Calculated properties

amorphous Ga2O3, Ga atom (bonded to 4 O; 3.12 Å from the defect) at interstitial H (charge -1; as a hydroxyl; nearest metals Ga at 2.5 Å, Ga at 2.6 Å, Ga at 3.1 Å, Ga at 3.1 Å and Ga at 3.2 Å) by r2SCAN (remark: such values missed their lab check; a learned potential made the glass; metals trap two of the electrons; includes a lasting rearrangement of the glass) → ⁷¹Ga C_Q -20.1 MHz, quadrupolar asymmetry parameter ηQ 0.12
a-InGaZnO4 at a low density of 5.24 g/cm³, Ga atom (bonded to 4 O; 3.42 Å from the defect) at an O vacancy with one H 2.5 Å away (charge -1; as H on metal; the missing O was bonded to 1 In and 2 Zn; the metals nearest to the vacant site are Zn at 1.2 Å, In at 1.9 Å, Zn at 2.8 Å, Ga at 3.1 Å and Ga at 3.4 Å) by LAK on r2SCAN geometries (remark: such values missed their lab check; a learned potential made the glass; metals trap two of the electrons, and in HSE06 such forms are almost never as stable as charge +1) → ⁷¹Ga C_Q -12.7 MHz
amorphous In-Ga oxide (In:Ga = 1:2), Ga atom (bonded to 4 O at 1.82 to 1.84 Å), defect-free, quenched sample 8 by r2SCAN with semicore states (remark: such values missed their lab check; a learned potential made the glass) → ⁷¹Ga C_Q -9.7 MHz
amorphous mixed oxide of indium, gallium and zinc in the atomic proportions 2:3:1, Ga atom (bonded to 4 O; 3.86 Å from the defect) at interstitial H (charge +1; as a hydroxyl; nearest metals Zn at 2.3 Å, Ga at 2.6 Å, In at 2.6 Å, In at 2.7 Å and Ga at 2.9 Å) by LAK on r2SCAN geometries (remark: such values missed their lab check; a learned potential made the glass) → ⁷¹Ga C_Q 10.1 MHz